Simulation summary

Co1 Pd1 Ti4 (P4/mmm, no. 123) | DFT-r2SCAN | site moments (Co) 1.26 μB
Sc1 Te6 Tl9 (I4/m, no. 87) | r²SCAN+rVV10 | mean Bader basin volume (Tl) 29.0 Å³ | mean Bader basin volume (Sc) 12.6 Å³ | mean Bader basin volume (Te) 39.1 Å³
Cr1 P1 S4 (P-1, no. 2) | DFT-HSE06 | calculated least direct gap 2.62 eV [expt.: Cr1 P1 S4 (C2): optical gap = 2.0 eV (few-layer flake, absorption edge from linear fit, differential reflectance)]
Ba2Ir3AuSn4 (P-4m2) | DFT-r2SCAN | mean Bader basin volume (Ba) 25.0 Å³ | mean Bader basin volume (Ir) 27.2 Å³ | mean Bader basin volume (Au) 24.8 Å³ | mean Bader basin volume (Sn) 21.1 Å³
Cl1 F3 Sn2 (P2$_{1}$3, no. 198), 119Sn Mössbauer spectroscopy | DFT-r2SCAN | mean isomer shift against CaSnO3 or SnO2 3.61 mm/s
Ce1 Rb2 Sr1 Te4 (P2/m, no. 10) | r²SCAN+rVV10 shifted to the HSE06 gap | refractive index at long wavelengths 2.47 | electronic permittivity 6.09 | refractive index at 589 nm 2.94 | birefringence at long wavelengths 0.253 | birefringence at 589 nm 0.445 | onset of direct absorption at 1 per μm 1.59 eV
In3 Ir1 Sn1 (C2/m, no. 12) | DFT-r2SCAN | states at the Fermi level per eV per atom of its element (Ir 5d) 0.48 | states at the Fermi level per eV per atom of its element (In 5s) 0.096 | states at the Fermi level per eV per atom of its element (In 5p) 0.38 | states at the Fermi level per eV per atom of its element (Sn 5s) 0.071 | states at the Fermi level per eV per atom of its element (Sn 5p) 0.42
Cr1 Fr3 H6 (Fm-3m, no. 225) | DFT-r2SCAN | volume 20.9 Å³ per atom